First-principles data

one H atom on free-standing monolayer 1H-MoS2 with two S vacancies, one in each face and as close as they can be, where it lands by r2SCAN+rVV10 → highest harmonic normal-mode frequency of the guest with all host atoms fixed 1174 1/cm, harmonic frequency of the adsorbate's 2nd highest mode (frozen substrate) 1047 1/cm, 3rd highest harmonic wavenumber of the guest with the sheet frozen 907 1/cm
one Se atom on free-standing graphene with a divacancy rebuilt as three pentagons and three heptagons, at the transition state for passing through by r2SCAN+rVV10 (remark: bonds of the sheet break open; within the noise) → 3rd highest guest frequency from a partial Hessian with the sheet frozen, negative if imaginary -78 1/cm
one H guest atom on free-standing monolayer 1H-WSe2 with a top-and-bottom pair of V_Se (closest possible), in its as-landed position by r2SCAN+rVV10 → highest harmonic normal-mode frequency of the guest with all host atoms fixed 1216 1/cm, harmonic frequency of the adsorbate's 2nd highest mode (frozen substrate) 999 1/cm, 3rd highest harmonic wavenumber of the guest with the sheet frozen 813 1/cm
single N atom on suspended graphene containing a Stone–Wales defect, at the maximum of the minimum-energy path through the sheet by r2SCAN+rVV10 (remark: bonds of the sheet break open) → highest harmonic normal-mode frequency of the guest with all host atoms fixed 969 1/cm, harmonic frequency of the adsorbate's 2nd highest mode (frozen substrate) 745 1/cm, 3rd highest harmonic wavenumber of the guest with the sheet frozen 499 1/cm
one H atom on free-standing monolayer h-BN with a 21.8° tilt boundary of pentagons and heptagons, with B-B bonds, the relaxed defect's two sides differ, and one is called the upper, where it lands from above by r2SCAN+rVV10 → highest harmonic normal-mode frequency of the guest with all host atoms fixed 1676 1/cm, harmonic frequency of the adsorbate's 2nd highest mode (frozen substrate) 1291 1/cm, 3rd highest harmonic wavenumber of the guest with the sheet frozen 993 1/cm
one chlorine atom on suspended defect-free monolayer 1H-MoS2, at the maximum of the minimum-energy path through the sheet by r2SCAN+rVV10 (remark: bonds of the sheet break open; new bonds form within the sheet) → highest harmonic normal-mode frequency of the guest with all host atoms fixed 366 1/cm, harmonic frequency of the adsorbate's 2nd highest mode (frozen substrate) 235 1/cm, 3rd highest harmonic wavenumber of the guest with the sheet frozen 193 1/cm